DFT results

1. nitrogen substituting for sulfur in a free-standing 2H Janus MoSSe single layer: dielectric-dependent range-separated hybrid r2SCAN (remark: such values missed their lab check) (+/0) defect level above the top of the valence band 0.35 eV, (+/0) defect level below the bottom of the conduction band 2.25 eV, (+1/0) charge transition level relative to the vacuum level -5.99 eV, (0/−) defect level above the top of the valence band 1.36 eV, (0/−) defect level below the bottom of the conduction band 1.23 eV, (0/-1) charge transition level relative to the vacuum level -4.97 eV
2. Mg and Ta co-doped wurtzite AlN (33.3% and 16.7% of cation sites, respectively), cell and ions relaxed to zero stress, one Al₂₄Mg₁₆Ta₈N₄₈ SQS cell, single ferroelectric domain: GGA-PBEsol (remark: the same calculation in r2SCAN+rVV10 missed its lab check; uncertain, as one strain is very soft) piezoelectric modulus d31 -23.3 pm/V, piezoelectric modulus d15 -2.2 pm/V
3. gas-phase reaction SnH2I2 → SnH2I + I: PBE0-D3(BJ) Sn-I internuclear distance to the outgoing ligand in the undissociated reactant 2.676 angstrom, total bond order to the leaving ligand (Wiberg-Mayer analysis) 0.95, relaxed force constant of the bond that breaks 157 N/m, QTAIM charge of the leaving ligand in the reactant -0.40 e, electronic bond dissociation energy without fragment relaxation 293 kJ/mol
4. polar orthorhombic (Pca21) ZrO2 with Er on 12.5% of the cation sites and compensating vacancies on 3.12% of the O sites, stress-free, one quasi-random Zr28Er4O62 cell: r2SCAN+rVV10 (remark: a more distorted form of the stress-free polar phase is lower) volume/cation 34.64 Å3, mean polar displacement of the anions from their fluorite sites 0.246 angstrom
5. hydroxylated α-Al₂O₃(0001) surface with 15.3 bridging OH groups per nm², surface O atom (bonded to H and 2 Al, and to Hf of the adsorbate; donating an H bond to O; level with the adsorbate-free surface's top heavy atom) beside the adsorbed product of the step O-H* + O-HfCl3* → (O)2HfCl2* + HCl (earlier: HfCl4 binds at O-H and loses Cl as HCl), coverage = 0.73/nm2: r2SCAN ΔSCF on r2SCAN+rVV10 geometries (remark: its lab check passed, but had no case like this; the product may have lower forms) O 1s binding energy (referenced to the vacuum level of the adsorbate-free surface, calibrated to one measured line) 535.68 eV, O 1s relative binding energy (substrate line set to zero) 1.44 eV, O 1s core-level shift excluding final-state screening, relative to the same line of the substrate 0.75 eV, final-state term of ΔE_B(O 1s) relative to the substrate peak 0.69 eV
6. bare Ag(111) substrate, ordered monolayer of the carboxylic acid C9H18O2 (R-COOH → RCOO* + ½ H2, R = octyl): BEEF-vdW on rev-vdW-DF2 geometries (remark: not checked against measurements; a small difference, which magnifies errors) reaction energy per additional molecule as coverage goes from 3.97 to 4.63 nm⁻² (negative if favourable) 0.0 eV, reaction energy per additional molecule as coverage goes from 4.63 to 5.56 nm⁻² (negative if favourable) 0.0 eV
7. silanol-terminated SiO₂ (α-cristobalite, (101) face) with 4.9 single ≡Si–OH sites per nm², O atom (in C6H18HfN3OZn; bonded to Hf and Zn; accepting an H bond from O) of the adsorbed product of the step Zn-O-H* + Hf(NMe2)4 → Zn-O-Hf(NMe2)3* + HNMe2 (earlier: ZnMe2 binds at O-H and loses Me as CH4, then H2O replaces the grafted group's Me with OH, releasing CH4), coverage = 0.61/nm2: r2SCAN+rVV10 (remark: the product may have lower forms) length of the O–Hf bond 1.89 angstrom, length of the O–Zn bond 1.96 angstrom, H···acceptor distance of the hydrogen bond accepted from O 1.56 angstrom, height relative to the topmost heavy atom of the surface before adsorption 1.4 angstrom
8. the gas-phase ion-pair formation e⁻ + MoCp2H → MoCp2⁺ + H⁻ + e⁻: r2SCAN-D4//ωB97X-D3(BJ) (remark: not checked against measurements) 0 K thermochemical limit for the reaction 7.83 eV
9. substitutional Cl atom in the topmost atomic layer of the stepped Ir(211) surface, Cl moves off-site on relaxation: r2SCAN+rVV10 on rescaled rev-vdW-DF2 geometries (remark: the same calculation in rev-vdW-DF2 missed its lab check on pure metals) formation energy of substitutional Cl on the Ir site relative to HCl(g) − 1/2 H₂(g) and Ir(s) -1.05 eV, E_segr from a like site at 4.6 Å depth to this site (negative if exothermic) -6.22 eV
10. amorphous InGaZnO4 of low density (5.53 g/cm³), Ga atom (bonded to 4 O; 2.51 Å from the defect) at an O vacancy holding two H (charge +2; as one H on metal and a hydroxyl; the missing O was bonded to 2 In and 1 Zn; nearest metals In at 2.1 Å, In at 2.1 Å, Zn at 2.6 Å, Zn at 3.6 Å and Zn at 3.6 Å): r²SCAN (remark: not checked against measurements; a learned potential made the glass; without the cell's charged background, about 0.2 eV higher per unit of positive charge; with the core hole its sign may differ) initial-state Ga 1s core-level binding energy shift relative to the Ga average in the defect-free film 0.22 eV, initial-state Ga 1s core-level binding energy shift relative to the same atom in the defect-free structure 0.41 eV
11. *CH₃CCH + *O → *CH₃CC + *OH on Mo(321): r2SCAN+rVV10//rev-vdW-DF2 (remark: not checked against measurements) reaction energy for separately adsorbed reactants and products 0.45 eV
12. insertion AlF₃(g) + SiH₂(g) → Al(SiH₂F)F₂(g): transition-state theory with Eckart tunneling on ωB97M-V//ωB97X-D3(BJ) (remark: this method missed its lab check on rates; in ωB97M-V at 300 °C it's limited by collisions, so only an upper bound; overstated, as the saddle lies below the reactants; may be far slower at low pressure) base-10 logarithm of the high-pressure-limit probability of reaction per collision at 100 °C 0.0, base-10 logarithm of the high-pressure-limit probability of reaction per collision at 200 °C 0.0, base-10 logarithm of the high-pressure-limit probability of reaction per collision at 300 °C 0.0, base-10 logarithm of the high-pressure-limit probability of reaction per collision at 400 °C 0.0
13. zero-bias MIM junction of FE Hf₀.₅Zr₀.₅O₂(111) (Pca2_1) with Ru(0001) on both sides, abrupt monodomain MFM stack, ordered alloy of 6 cation layers, hcp Ru strained to the ferroelectric, 1/2 additional F per terminal cation at the top electrode, P taken relative to cubic fluorite and pointing toward that electrode: HSE06 band edges on the r2SCAN+rVV10 line-up (remark: this method missed its lab check) Φ_n (P pointing away from the interface) 2.31 eV, n-type Schottky barrier with polarisation pointing towards the interface 2.56 eV, E_F − E_V at the interface that the polarisation points away from 3.48 eV, p-type Schottky barrier with polarisation pointing towards the interface 3.23 eV
14. carborundum (F4̄3m, no. 216), N_Si at the (110) APB, after shear displacement parallel to the boundary plane, starting from the ideal structure, defect charge q = +1: r²SCAN distance between nitrogen and its closest atom, for N on the site nearest the fault plane 1.641 angstrom, d_NN(N) far from the fault 1.69 angstrom
15. the gas-phase dissociative ionization e⁻ + Zn(OEt) → Zn + OEt⁺ (rearranged) + 2 e⁻: ωB97M-V//ωB97X-D3(BJ) (remark: not checked against measurements) 0 K thermochemical limit for the reaction 7.34 eV
16. Sn-doped stepped Rh(211) (one dopant atom on the Rh site 0.7 Å below the surface): r2SCAN+rVV10 on rescaled rev-vdW-DF2 geometries (remark: the same calculation in rev-vdW-DF2 missed its lab check on pure metals; the slab may have a lower magnetic state) substitution energy referenced to solid α-Sn and solid Rh -2.18 eV, E_segr from a like site at 4.5 Å depth to this site (negative if exothermic) -1.70 eV